compound & space group & theory & elastic constant C13 [GPa] & elastic constant C33 [GPa] & elastic constant C44 [GPa] & Poisson's ratio (Hill average) & longitudinal speed of sound in a polycrystal [km/s] & transverse speed of sound in a polycrystal [km/s] \\
\hline
Cd2BiSbO6 & R-3, no. 148 & PBEsol+U+D3(BJ) & 96.93 & 172.9 & 61.85 & 0.315 & 5.322 & 2.766 \\